Computed values

Formula & System & Theory & Remark & Result \\
\hline
Si(100)-(2×1), with one H on each dimer atom, carrying the product of Mo(cht)(CO)3 → Mo(cht)(CO)2* + CO & reaction Mo(cht)(CO)2* + H2 → MoH(CO)2(cht·H)* (and then MoC9H10O2 leaves to the gas), at a gas pressure of 10 Pa, in a 1.18 nm² simulation cell & transition-state theory on optB88-vdW//r²SCAN+rVV10 & not checked against measurements; an upper limit; with estimated vibrations & log10(r_net / s⁻¹) per site at 150 °C, competing reactions neglected -9.1; log10(r_net / s⁻¹) per site at 250 °C, competing reactions neglected -6.6; log10(r_net / s⁻¹) per site at 350 °C, competing reactions neglected -4.9; log10(r_net / s⁻¹) per site at 450 °C, competing reactions neglected -3.7 \\
clean TiN (100) facet & reaction [C2H5S]* + Mo(CO)6 → [C2H5S]Mo(CO)5* + CO at a full inhibitor layer of ethanethiol (bound by EtSH → C2H5S* + ½ H2; 5.0 per nm²), simulation cell cross-section 1.78 nm² & rev-vdW-DF2//r²SCAN+rVV10 & not checked against measurements; an unconfirmed saddle; other bonds change too & transition-state energy referenced to the reactants at infinite separation 1.38 eV \\